Simulation summary

r2SCAN run on CuPdMg6 (space group I4/mmm, no. 139) finished: Fermi-level DOS projected onto Pd 4d orbitals (per eV per Pd atom) = 0.099, Fermi-level DOS projected onto Cu 3d orbitals (per eV per Cu atom) = 0.044